formula	symmetry	system	theory	remark	result
CsB3C5	Amm2	neutral Cs interstitial (Cs_{i}), 36-atom supercell	PBEsol	-	density of states within about 0.4 eV of the Fermi energy 0.145 states/eV per atom
YAuCu4	F-43m	Y-site Hf (HfY), substitution level 1/4	PBEsol	-	density of states within about 0.4 eV of the Fermi energy 0.478 states/eV per atom
W2MoGeSi5	Cm	neutral Si vacancy (next to 3 Ge, 1 Mo, 2 Si and 4 W), 27-atom cell	PBEsol	-	density of states within about 0.4 eV of the Fermi energy 0.369 states/eV per atom
MgCoO2	R-3m	-	PBE	-	density of states within about 0.4 eV of the Fermi energy 0.558 states/eV per atom; electron spin polarization in an energy window around E_F -99.41 %; maximum local spin moment 2.526 μB
GaBPAs	P3m1	neutral Ga interstitial (Ga_{i}), 36-atom supercell	PBEsol	-	density of states within about 0.4 eV of the Fermi energy 0.127 states/eV per atom
HfTaTe4	P2/m	Te-site I (ITe) (next to 1 Hf and 2 Ta), doped with 25% iodine	optB88-vdW	-	density of states within about 0.4 eV of the Fermi energy 0.657 states/eV per atom
cubic perovskite strontium chromite	-	neutral Sr vacancy defect (VSr), 40-atom supercell	vdW-DF2	doubtful	density of states within about 0.4 eV of the Fermi energy 0.574 states/eV per atom; electron spin polarization in an energy window around E_F 0.54 %
TiPd2Zn	P4/mmm	Ti-site Mn (MnTi), doped with 25% manganese	AM05	-	density of states within about 0.4 eV of the Fermi energy 0.701 states/eV per atom; electron spin polarization in an energy window around E_F -2.52 %; M_tot per cell 4.565 μB; maximum local spin moment 3.833 μB
FeNiB2	Pmn21	-	PBE	-	density of states within about 0.4 eV of the Fermi energy 0.478 states/eV per atom
Mg2HgZnO4	Pmmm	at a (100) biaxial strain of +1%	LDA	-	density of states within about 0.4 eV of the Fermi energy 0.084 states/eV per atom
NiAs-type CrTe	P63/mmc	(11-20) surface, 6.1 Å film	PBE	-	density of states within about 0.4 eV of the Fermi energy 0.483 states/eV per atom; electron spin polarization in an energy window around E_F 55.59 %; maximum local spin moment 4.416 μB
CoWP	Pnma	-	BLYP	-	density of states within about 0.4 eV of the Fermi energy 0.609 states/eV per atom